Q: What does r²SCAN give for an O atom (bonded to 2 In, 1 Ga and 1 Zn; 3.75 Å from the defect) at an O vacancy (charge +2; the missing O was bonded to 3 In and 1 Ga; nearest metals Ga at 2.2 Å, In at 2.2 Å, In at 2.3 Å, In at 2.6 Å and Ga at 3.4 Å) in amorphous InGaZnO4 (remark: not checked against measurements; a learned potential made the glass; without the cell's charged background, about 0.2 eV higher per unit of positive charge; with the core hole its sign may differ)?
A: The initial-state oxygen 1s core-electron binding energy minus its mean value in the film without defects is -0.35 eV and the defect-induced initial-state shift in the O 1s binding energy of the same atom is -0.30 eV.